We ran PET-MAD-S 1.6 (machine-learned potential) on K3AgZn2Se4 [Cm] and found that its energy of formation is -0.99 eV per atom.
When CsTaAs2 [I-42d] is calculated with r²SCAN, the energy of formation is -0.40 eV per atom.
We ran r²SCAN+SOC on Hf2WSn3 [R-3m] and found that its energy of formation is 0.25 eV per atom.
When HfTiNi2Ge4 [P4mm] is calculated with HSE06, the energy of formation is -0.49 eV per atom.
We ran HSE06 on Sc3CuRh2Ga3 [P-62m] (remark: doubtful: it includes the strain energy of another functional's geometry) and found that its energy of formation is -0.87 eV per atom.
We ran PBEsol on PbHg3ZnS5 [R3m] and found that its energy of formation is -0.31 eV per atom.
We ran SOGGA on Zr2AgGa [P4/mmm] and found that its energy of formation is -0.37 eV per atom.
We ran r²SCAN+D3(BJ) on NaNCO [Cmcm] and found that its energy of formation is -0.28 eV per atom.